| Crystal | Space group | Theory | Bader volume averaged over Co sites [Å³] | Bader volume averaged over Si sites [Å³] |
|---|---|---|---|---|
| Co₂₅Si₉ | P-3, #147 | r²SCAN | 10.8 | 10.6 |